Simulation summary

Crystal	Space group	Case	Method	O K-edge energy at the first inflection point (full core hole) [eV]	Full-core-hole first-peak position in O 1s XAS [eV]	Absorption cross-section at the first O K-edge peak with a full core hole [Mb]	Position of the most intense feature in the oxygen K-edge spectrum calculated with a full 1s hole [eV]
BeRh$_{2}$O$_{4}$	No. 62	element: O, hole: whole	r²SCAN, with a whole hole	531.3	531.8	1.555	531.8
Li12Al13O26	R-3	element: O, hole: whole	r²SCAN, with a whole hole	536.5	537.8	1.707	537.8